Computed values

* TiCp2(NH) adsorbed on N/Ti-terminated TiN(100): optB88-vdW//rev-vdW-DF2 (remark: the same calculation in rev-vdW-DF2 missed its lab check) formation energy relative to Ti(s), CH4(g), NH3(g) and H2(g) 7.77 eV
* SiH3SiH2SiH2 adsorbed on the CH3-precovered Si-terminated NbSi2(10-12) surface (7.8 CH3/nm²), 1.53 nm² surface supercell: optB88-vdW//rev-vdW-DF2 (remark: the same calculation in rev-vdW-DF2 missed its lab check on clean surfaces; the surface itself rearranges; an adsorbed state may be short-lived; may include a further rebuilding of the surface) formation energy w.r.t. SiH4(g) + H2(g) -0.01 eV, adsorption energy difference from the bare surface (positive if weaker) 1.40 eV
* vacant Al site close to the coherent, pseudomorphic Al0.5Ga0.5N/GaN(0001) interface, 1.0 Å into the Al0.5Ga0.5N from interface 2, the N face, (000-1), of GaN against Al0.5Ga0.5N, at a site bonded to 4 N, Fermi level at the VBM of GaN, against fcc Al: HISS (remark: one site in one model; a hybrid's energy for a metal is a doubtful reference; not checked against measurements) ΔEf, charge state 0 10.07 eV, ΔEf, charge state -1 11.61 eV, ΔEf, charge state -2 13.76 eV, ΔEf, charge state -3 16.31 eV
* interstitial H near the Si3N4/GaN interfaces on both polar faces, 2.5 Å into the GaN from interface 2, the N face, (000-1), of GaN against Si3N4, bonded to 1 N at charge +1, bonded to 2 Ga at charge -1, Fermi level at the VBM of GaN, against H2 molecules: HISS (remark: one site in one model; not checked against measurements) ΔEf, charge state +1 -2.10 eV, ΔEf, charge state -1 4.88 eV
* H adatom on Mo(321) already carrying 12.6 NH species/nm², 1.11 nm² surface supercell: optB88-vdW//rev-vdW-DF2 (remark: the same calculation in rev-vdW-DF2 missed its lab check on clean surfaces) formation energy relative to H2(g) -0.65 eV, adsorption energy difference from the bare surface (positive if weaker) 0.11 eV
* CoCl adsorbed on the CH3-precovered Si-terminated CoSi2(111) surface (5.4 CH3/nm²), 1.12 nm² surface supercell: r2SCAN+rVV10//rev-vdW-DF2 (remark: the same calculation in rev-vdW-DF2 missed its lab check on clean surfaces; the surface itself rearranges) formation energy relative to Co(s), HCl(g) and H2(g) -1.14 eV, adsorption energy difference from the bare surface (positive if weaker) -0.09 eV
* interstitial Zn near the interface of amorphous HfO2 on amorphous In3GaZn2O8, 7.0 Å into the amorphous In3GaZn2O8 from interface 2, bonded to 4 O at charge +2, Fermi level at the VBM of amorphous In3GaZn2O8, against hcp Zn: r²SCAN (remark: one site in one model; not checked against measurements) ΔEf, charge state +2 -3.19 eV
* HCOO adsorbate on Ir(111) with a preadsorbed Me-amd density of 2.5 nm⁻², 1.61 nm² cell, Me-amd: N,N'-dimethylacetamidinate: RPBE//rev-vdW-DF2 (remark: the same calculation in rev-vdW-DF2 missed its lab check on clean surfaces) reaction energy to form it from the gases H2O, CH4 and H2 2.16 eV
* near-interface oxygen interstitial in SiO2/4H-SiC(11-20), located 1.0 Å inside the amorphous SiO2 layer from interface 2, coordinated by 2 Si at charge +2 and by 2 Si at charge -2, Fermi level set to the 4H-SiC VBM, chemical potential from the O2 molecule: HISS (remark: one site in one model; includes a wider rearrangement of the stack; the defect moves or rebonds away from this site; its depth differs with its charge; not checked against measurements) ΔEf, charge state +2 -5.55 eV, ΔEf, charge state +1 -3.30 eV
* interstitial Cl in amorphous In-Ga-O with an In/Ga atomic ratio of 1/5, at a site where it rests at charge -1 as a chloride ion, with Cl bonded to Ga at 2.51 Å, Fermi level at the conduction band minimum, against ½Cl2: HISS (remark: a learned potential made the glass; not checked against measurements; one site in one model) ΔEf (charge -1) -2.05 eV
* AlH(CH3) adsorbed on Al-terminated γ-TiAl(110) precovered with 17.5 F per nm², 1.37 nm² cell: RPBE//rev-vdW-DF2 (remark: the same calculation in rev-vdW-DF2 missed its lab check on clean surfaces; the surface itself rearranges; the layer rearranges into a lower form than its reference; the search may have missed a lower arrangement of the layer; may include a further rebuilding of the surface) formation energy referenced to solid aluminum and CH4 gas 0.43 eV
* SiHI2 adsorbed on Si-terminated MnP-type RhSi(011) (axes b < a < c) precovered with 10.1 F per nm², 1.58 nm² cell: rev-vdW-DF2 (remark: this method missed its lab check on clean surfaces; the surface itself rearranges; the layer rearranges into a lower form than its reference; the layer has a lower arrangement that the search missed; may include a further rebuilding of the surface) reaction energy to form it from the gases HI, SiH4 and H2 -3.48 eV